Formula	Symmetry	Case	Theory	Remark	Formation energy [eV per atom]	experimental value
Li2AlZn	F-43m	1/1 superlattice	PBE+D4	-	-0.20	-
YPtP	F-43m	-	DFT (PBEsol)	-	-1.08	-
AlB2-type ZrB2	-	-	MACE-MPA-0 (machine-learned potential)	-	-1.00	formation enthalpy = -326.6 kJ/mol (AlB2 type (C32))
Hf2ZrTiN4	P4mm	-	r2SCAN+SOC	doubtful: it includes the strain energy of another functional's geometry	-1.89	-
LuHf2B6	R-3m	-	DFT (PBE)	doubtful: it includes the strain energy of another functional's geometry	-0.91	-
niccolite (NiAs)	-	-	MACE-MPA-0 (machine-learned potential)	-	-0.29	formation enthalpy = -73.3 kJ/mol (298.15 K)
HfTaNbC3	I4mm	-	PET-OMAD-S (machine-learned potential)	-	-0.80	-
ScInN2	P-4m2	-	DFT (PBEsol)	-	-0.88	-
NbIr	P4/mmm	-	PET-OMAD-S (machine-learned potential)	-	-0.52	-
WSiC2	P63mc	-	r2SCAN meta-GGA	-	0.24	-
YAlN2	P3m1	-	PET-MAD-S 1.6 (machine-learned potential)	-	-1.44	-
BAlN2	P3m1	-	DFT (PBEsol)	-	-1.07	-
YSi2	R-3m	-	r2SCAN meta-GGA	-	-0.60	-
C15 Laves phase BaRh2	-	-	PET-OMat-S (machine-learned potential)	-	-0.05	-
TaNbC2	P-6m2	-	r2SCAN meta-GGA	-	-0.58	-
TaTi2C3	P-3m1	-	PET-OMat-S (machine-learned potential)	-	-0.84	-